At the HSE12s level, the (1 0 0) surface plane of Ni3CuAl2 in Cmmm (3.5 Å film) shows a density of states within about 0.2 eV of the Fermi level of 0.446 states/eV per atom.